crystal, symmetry, case, method, remark, max. atomic spin moment m_s [Bohr magnetons]
V2CrS4Se2, P3m1, -, rev-vdW-DF2, "doubtful: the moment doesn't fit the electron count, so bands are partly filled on this k-mesh", 0.749
ZnGeN2, R3m, "neutral Ge vacancy, 28-atom cell", LAK, -, 0.878